formula	symmetry	functional	bulk modulus B [GPa]
xenotime-type ScPO<sub>4</sub>	-	r²SCAN	171
BaV<sub>10</sub>O<sub>17</sub>	C2/c, No. 15	r2SCAN+U	176
CsPF<sub>6</sub>	F-43m, No. 216	r²SCAN	8
Th2COTe	P3m1	r2SCAN+rVV10	106
TiV8	I4/mmm	r²SCAN	134
LaCoN	P42/mmc	r²SCAN	130
Tl<sub>3</sub>CdNi<sub>4</sub>O<sub>14</sub>	R-3m, No. 166	r²SCAN	201
Mg2Rh5ZnB2	P4/mbm	r²SCAN	191
Fe<sub>6</sub>In<sub>7</sub>GaO<sub>21</sub>	P2<sub>1</sub>/m, No. 11	r2SCAN+U	189
Fe<sub>3</sub>VO<sub>7</sub>	R3m, No. 160	r2SCAN+U	138
Mn<sub>5</sub>Si<sub>3</sub>B	P6<sub>3</sub>/mcm, No. 193	r²SCAN	164
Ni<sub>3</sub>Cu	Pm-3m, No. 221	r²SCAN	206